r2SCAN meta-GGA gives ScMg8 (I4/mmm) a formation energy of -0.01 eV per atom. r2SCAN+U gives NiVO4 (Imma) a gap slope with pressure of 1.9 meV/GPa, a calculated gap slope with log volume of -0.25 eV, a calculated least direct gap slope with log volume of -0.47 eV, a log moment slope with log volume of 1.13 and a hydrostatic bulk modulus of 134 GPa. HSE06 hybrid DFT predicts that CuFe3(PO4)4 (Pm) has a calculated band gap of 1.43 eV. r2SCAN meta-GGA gives La2CuAu (Amm2) an elastic constant (C44) of 3.5 GPa, an elastic constant (C55) of 24.8 GPa and an elastic constant (C66) of 24.4 GPa. r2SCAN meta-GGA gives LaPtZn2Si (Imm2) a formation energy of -0.74 eV per atom. r2SCAN meta-GGA predicts that RhB (P63/mmc) has a mean Bader charge (Rh) of -0.09 e and a mean Bader charge (B) of 0.09 e. r2SCAN+rVV10 gives Rb3AgHg2Cl8 (P-3m1) an electrons per atom (filled shells, Rb 4p) of 6.0, a band centre from the valence band top (filled shells, Rb 4p) of -9.89 eV, an electrons per atom (filled shells, Ag 4d) of 9.9, a band centre from the valence band top (filled shells, Ag 4d) of -2.03 eV, an electrons per atom (filled shells, Hg 5d) of 10 and a band centre from the valence band top (filled shells, Hg 5d) of -6.09 eV. r2SCAN meta-GGA gives Ca2Pt4InSi3 (P-4m2) (remark: metallic, and in good metals electrons carry most of the heat) a bulk over shear modulus of 4.17, a longitudinal sound speed of 4.21 km/s, a transverse sound speed of 1.79 km/s, a mean sound speed of 2.03 km/s, a Debye temperature of 228 K and a minimum lattice thermal conductivity of 0.62 W/(m K). HSE06 hybrid DFT predicts that Rb4Mn3Cl10 (I4/mmm) has a sizes of the largest moments within atomic spheres (Mn) of 4.46 μB. r2SCAN meta-GGA gives La4AuSn (P21/m) a states at Fermi level with spin-orbit coupling of 0.92 per eV per atom. r2SCAN meta-GGA gives Zr6NiAu2 (P-62m) a unscreened plasma energy of free electrons of 2.98 eV, a least unscreened plasma energy over polarisations of 2.23 eV, a lowest plasmon of 14.88 eV, a plasmonic quality −ε1/ε2 at 633 nm of 0.03, a sunlight absorbed by an opaque piece of 39 % and a daylight through a 10 nm film of 21 %. r2SCAN+rVV10 gives K2ZrI6 (R-3) a mean Bader basin volume (K) of 24.5 Å³, a mean Bader basin volume (Zr) of 14.1 Å³ and a mean Bader basin volume (I) of 51.0 Å³. r2SCAN meta-GGA gives Dy3(SeO3)4F (P63mc) a formation energy of -2.23 eV per atom. r2SCAN meta-GGA gives La2Ag2Ti3O10 (I4/mmm) an electron effective mass of 0.66 electron masses. r2SCAN meta-GGA gives Ta2AlC (R3m) a nearest neighbours (Ta–C) of 2.17 Å and a nearest neighbours (Ta–Al) of 2.84 Å. r2SCAN meta-GGA predicts that CoRh5Ir6 (Immm) has a field gradient Vzz (Co) of 0.55 ×10²¹ V/m², a field gradient's asymmetry (Co) of 0.53, a quadrupole coupling size (Co) of 5.56 MHz and a highest NQR line (Co) of 1.16 MHz. r2SCAN+rVV10 gives LaCe3Th2P6 (C2/m) a calculated band gap with spin-orbit coupling of 0.00 eV. r2SCAN+rVV10 predicts that Cs3PaSn2Te6 (C2/m) has a nearest neighbours (Pa–Te) of 3.02 Å, a nearest neighbours (Sn–Te) of 3.19 Å and a nearest neighbours (Cs–Te) of 3.76 Å. r2SCAN+rVV10 shifted to the HSE06 gap gives EuGa2I6 (R3) a refractive index at 589 nm (across c) of 2.07 and a refractive index at 589 nm (along c) of 2.00. HSE06 hybrid DFT predicts that HgTl2Te (R-3m) has a calculated least direct gap of 1.25 eV and a calculated band gap with spin-orbit coupling of 0.00 eV. r2SCAN meta-GGA predicts that LiCd2IO6 (R-3) has a nearest neighbours (I–O) of 1.88 Å, a nearest neighbours (Li–O) of 2.14 Å and a nearest neighbours (Cd–O) of 2.20 Å. r2SCAN meta-GGA gives La2Cu3Si (Fmmm) an elastic constant (C44) of 25.8 GPa, an elastic constant (C55) of 22.7 GPa and an elastic constant (C66) of 21.0 GPa. r2SCAN meta-GGA gives LiAuF4 (C2/c) an elastic constant (C11) of 77.4 GPa, an elastic constant (C12) of 21.7 GPa, an elastic constant (C13) of 27.5 GPa, an elastic constant (C22) of 28.7 GPa, an elastic constant (C23) of 27.0 GPa and an elastic constant (C33) of 69.3 GPa. r2SCAN meta-GGA predicts that Ca2Rh4SbAs3 (P-4m2) has a states at the Fermi level per eV per atom of its element (Ca 3d) of 0.29, a states at the Fermi level per eV per atom of its element (Rh 4d) of 0.62, a states at the Fermi level per eV per atom of its element (Sb 5s) of 0.068, a states at the Fermi level per eV per atom of its element (Sb 5p) of 0.35, a states at the Fermi level per eV per atom of its element (As 4s) of 0.038 and a states at the Fermi level per eV per atom of its element (As 4p) of 0.36. r2SCAN meta-GGA predicts that KSbIF3 (P-1) has a formation energy of -2.27 eV per atom. GW (G0W0@r2SCAN) gives Mg4TeSe2S (P-4m2) a calculated band gap of 3.79 eV. HSE06 hybrid DFT predicts that CsBiMnCl6 (P312) has a calculated band gap of 4.79 eV. r2SCAN+rVV10 predicts that Ba2IrGa (R3m) has a mean Bader basin volume (Ba) of 46.2 Å³, a mean Bader basin volume (Ir) of 32.3 Å³ and a mean Bader basin volume (Ga) of 20.1 Å³. r2SCAN meta-GGA predicts that Ga3Ge (Pm-3m) has an electrons per atom (filled shells, Ga 4s) of 1.3, a band centre from the Fermi level (filled shells, Ga 4s) of -5.08 eV, an electrons per atom (filled shells, Ga 4p) of 1.7, a band centre from the Fermi level (filled shells, Ga 4p) of -4.76 eV, an electrons per atom (filled shells, Ge 4s) of 1.6 and a band centre from the Fermi level (filled shells, Ge 4s) of -7.44 eV. r2SCAN meta-GGA predicts that CaFe2Si3 (Cmcm) has a mean Bader basin volume (Ca) of 13.3 Å³, a mean Bader basin volume (Fe) of 12.9 Å³ and a mean Bader basin volume (Si) of 16.4 Å³. r2SCAN+U gives U2(PO4)3 (Cc) an electron effective mass of 4.10 electron masses. r2SCAN+rVV10 gives TlInI2 (Amm2) a mean Bader basin volume (Tl) of 30.2 Å³, a mean Bader basin volume (In) of 28.8 Å³ and a mean Bader basin volume (I) of 45.0 Å³.